- K2Sc2As2O [I4/mmm, No. 139], neutral V_As defect, supercell size: 35 atoms, reference: pure elements: DFT (PBEsol) formation enthalpy 2.53 eV
- InGa6P2As5 [Imm2, No. 44], neutral Cu_i defect, supercell size: 28 atoms, reference: pure elements: TM (remark: doubtful: it includes the strain energy of another functional's geometry) formation enthalpy 1.85 eV
- Cd5Zn2Se3Te4 [R3m, No. 160], neutral V_Zn defect (next to 1 Se and 3 Te), supercell size: 42 atoms, reference: pure elements: DFT-LDA (remark: doubtful: it includes the strain energy of another functional's geometry) formation enthalpy 2.74 eV
- RhIn2 [I4/mcm, No. 140], neutral B_i defect, rhodium-rich, 24 atoms/cell: r2SCAN+SOC (remark: doubtful: it includes the strain energy of another functional's geometry) formation enthalpy 1.98 eV
- Ru3CoAgAl5 [Cm, No. 8], neutral V_Al defect (next to 2 Ag, 4 Al, 1 Co and 3 Ru), supercell size: 30 atoms, reference: pure elements: DFT (PBEsol) formation enthalpy 1.95 eV
- Ta6CoSn2 [P31m, No. 157], neutral Ta_Sn defect, supercell size: 27 atoms, reference: pure elements: hybrid DFT (HSE06) (remark: doubtful: it includes the strain energy of another functional's geometry) formation enthalpy 1.33 eV
- KAlS2 [C2, No. 5], neutral V_S defect (4-fold site), supercell size: 32 atoms, reference: pure elements: rMS-RPBEl (remark: doubtful: it includes the strain energy of another functional's geometry) formation enthalpy 3.25 eV
- InGa4Te7 [Pmn2_1, No. 31], neutral V_Te defect (site 3 of 4), supercell size: 24 atoms, reference: pure elements: DFT-LDA (remark: doubtful: it includes the strain energy of another functional's geometry) formation enthalpy 1.41 eV
- ZrPtSe2Te2 [P-3m1], neutral Te vacancy, 24-atom cell, from the pure elements: r2SCAN+D3(BJ) formation enthalpy 1.70 eV
- ScAl2N3 [P3m1, No. 156], neutral V_N defect (site 4 of 6), supercell size: 48 atoms, reference: pure elements: DFT (PBEsol) formation enthalpy 4.71 eV
- V3GaN [Cmcm, No. 63], neutral Vac_Ga defect, supercell size: 30 atoms, reference: pure elements: SOGGA (remark: doubtful: it includes the strain energy of another functional's geometry) formation enthalpy 3.08 eV
- LiCa2AgCl6 [R3, No. 146], neutral V_Ca defect (site 2 of 2), supercell size: 30 atoms, reference: pure elements: DFT-LDA (remark: doubtful: it includes the strain energy of another functional's geometry) formation enthalpy 8.18 eV